{"formula": "Mn2AlIn", "sg": "P4/mmm", "xc": "HSE", "calculated band-gap energy [eV]": 0.00}
{"formula": "In3GaAs3P", "sg": "P4/mmm, tetragonal", "case": "-2.4% biaxial strain parallel to (001)", "xc": "r²SCAN", "calculated band-gap energy [eV]": 0.00}
{"formula": "Pb5HgSSe5", "sg": "R3, rhombohedral", "xc": "M05-2X", "calculated band-gap energy [eV]": 3.31}
{"formula": "Mn2CoInN", "sg": "P4/mmm, tetragonal", "case": "+1% biaxial strain parallel to (001)", "xc": "HSE", "calculated band-gap energy [eV]": 0.00}